## Σ5 (430)/(100)[001] asymmetric tilt grain boundary in bcc Mo
DFT-r2SCAN results
remark: not checked against measurements
work of separation: 4.58 J/m²

## Σ9 (110) twist grain boundary in fcc Cu
DFT-PBEsol results
remark: not checked against measurements; the cut leaves faces that lie above the crystal's plain ones
work of separation: 2.99 J/m²

## Σ9 (114)[1-10] symmetric tilt grain boundary in rock-salt ZrN
DFT-PBEsol results
remark: not checked against measurements
work of separation: 1.98 J/m²

## Σ77 (645)[11-2] symmetric tilt grain boundary in CsCl-type IrAl
DFT-r2SCAN results
remark: not checked against measurements
work of separation: 3.35 J/m²

## Σ21 (541)[-111] symmetric tilt grain boundary in bcc W
RPBE results
remark: not checked against measurements
work of separation: 4.26 J/m²

## the Σ13 (001) twist grain boundary in fcc Rh
DFT-r2SCAN results
remark: not checked against measurements
work of separation: 4.11 J/m²

## CsCl-type RhAl with a Σ3 (22-1)/(001)[1-10] asymmetric tilt grain boundary
RPBE results
remark: not checked against measurements
work of separation: 2.94 J/m²

## Σ3 [1-10] asymmetric tilt grain boundary with (77-5)/(-1 -1 11) boundary planes in fcc Au
RPBE results
remark: not checked against measurements; the work of separation may be too high; may not be converged
work of separation: 0.90 J/m²

## the L12 Al3Sc(111) / 8.1 Si atoms per nm² / L12 Al3Sc(111) junction, listed from the bottom up, close-packed rows parallel, the two leads twinned
RPBE results
remark: the same calculation in r2SCAN missed its lab check; an idealized interface; the parted faces rebuild
work of separation (at the weakest cut): 1.95 J/m²

## symmetrical tilt grain boundary (22-43)[1-100] in hcp titanium
DFT-PBEsol results
remark: not checked against measurements; the boundary is a wide layer
work of separation: 3.92 J/m²

## Σ19 (331)[1-10] symmetric tilt grain boundary in fluorite CoSi2
DFT-PBEsol results
remark: not checked against measurements; may include another fault beside the boundary; a lower structure may exist
work of separation: 3.00 J/m²

## Σ3 (110) twist grain boundary in bcc Ta
DFT-PBEsol results
remark: not checked against measurements
work of separation: 4.90 J/m²